Computed values

compound & symmetry & functional & remark & result \\
\hline
Zr$_3$S & Cmcm & DFT-r2SCAN & - & net spin moment 0.00 μB/atom \\
defect chalcopyrite CdAl$_2$Te$_4$ & I$\bar{4}$ & a thermal average over PBEsol's bands (fitted to HSE06's, with spin-orbit coupling) & - & hole transport effective mass m*$_σ$ from HSE06 bands 0.686 m_0 \\
ZnBeO$_2$ & I$\bar{4}$2d & Boltzmann equation in r2SCAN & - & coherence fraction κ$_C$/(κ$_P$ + κ$_C$) at 300 K from r2SCAN BTE calculations 1.14 %; κ$_L$ anisotropy (max/min) at 300 K from the r²SCAN phonon BTE 1.20; κ$_{lat}$ along the lowest-conductivity axis (T = 300 K, r²SCAN) 23.44 W/m·K; mean relative spectral width of the phonon modes at 300 K from Boltzmann transport theory at the r²SCAN level 0.89 %; lattice thermal conductivity (κ$_{xx}$ + κ$_{yy}$ + κ$_{zz}$)/3 at 300 K (r2SCAN, BTE) 26.59 W/m·K \\
CdIn$_4$P$_4$S & R3m & DFT-r2SCAN & - & density 4.70 g/cc; energy relative to the most stable decomposition products 8 meV per atom; E$_{coh}$ 3.17 eV/atom \\
Sc$_5$GeTe$_4$ & I4/m & the Boltzmann equation for a metal (on r2SCAN's electron-phonon coupling, with PBEsol's spin-orbit correction) & - & electron mean free path λ at 300 K (r2SCAN, with any SOC correction) 4.8 nm; phonon-limited electrical resistivity at 300 K 43.13 uOhm cm; line resistivity at 8 nm linewidth and 300 K (square cross-section, r2SCAN with any spin-orbit coupling correction) 43.4 uOhm cm; r2SCAN Drude scattering time τ of electrons at 300 K, including any SOC correction 10.3 fs; maximum-to-minimum directional resistivity ratio from r2SCAN with any spin-orbit coupling correction 1.60; r2SCAN electron-phonon resistivity at 300 K in the lowest-resistivity direction, including any SOC correction 32.40 uOhm cm \\
La$_3$In$_5$O$_{12}$ & Ia$\bar{3}$d & r2SCAN0 & - & formation energy from the elements -2.55 eV/atom \\
Li$_2$HgSiSe$_4$ & I$\bar{4}$2m & DFT-r2SCAN & - & a-axis lattice thermal conductivity at 300 K (r2SCAN, phonon BTE) 2.24 W/m·K; lattice thermal cond. κ$_{latt}$ ∥ b (T = 300 K, r2SCAN, Boltzmann eq.) 2.24 W/m·K; c-axis lattice thermal conductivity at 300 K from the Boltzmann transport equation with r2SCAN 1.70 W/m·K; phonon mean free path at 50% cumulative lattice thermal conductivity at 300 K (BTE, r2SCAN) 26.6 nm; κ$_L$ (avg., isotopically pure, 300 K, r2SCAN-BTE) 2.10 W/m·K; r2SCAN BTE 4ph share of heat-carrying phonon scattering at T = 300 K 22.8 % \\
Ba1 F4 O1 Ti1 & Pbcm & r2SCAN with independent particles and HSE06's gap, at 589 nm & - & birefringence at 589 nm (if below the direct band gap) 0.127; n at 589 nm (for ħω < direct E$_g$) 1.76 \\
Cs$_4$Ti$_3$S$_{14}$ & C2/c & Boltzmann transport with scattering in proportion to the density of states (r2SCAN's bands fitted to HSE06's, with spin-orbit coupling) & - & Seebeck coefficient at 600 K and an electron concentration of 10²¹ cm⁻³ with a scattering rate proportional to the density of states -102 uV/K; Seebeck coefficient at 600 K and a hole concentration of 10²¹ cm⁻³ with a scattering rate proportional to the density of states 34 uV/K \\
YCu2O4 & C2/c & Boltzmann equation in the hybrid HSE06 & without scattering by spins & anisotropy factor κ$_{lat}$(max)/κ$_{lat}$(min) at T = 300 K from the BTE with the HSE06 hybrid functional 1.17; lattice thermal conductivity along the least conductive direction at 300 K (BTE, HSE06) 15.12 W/m·K; direction-averaged lattice thermal conductivity κ$_{lat}$ at 300 K from the HSE06 phonon BTE 16.83 W/m·K \\
Ga$_5$P$_3$Se$_3$ & Pmm2 & DFT-HSE06 & - & minimum vertical separation between the two lowest conduction bands near the CBM (HSE06, up to 5 eV) 0.19 eV \\
BaAg$_2$SnS$_4$ & I222 & r2SCAN+rVV10 & - & integrated intensity of the strongest infrared band 335 km/mol per formula unit; volume-normalised total infrared band strength 10.01 km/mol per Å³; fraction of the total IR intensity in the strongest line 17 %; frequency of the highest optical mode at q = 0 neglecting LO–TO splitting 353 1/cm \\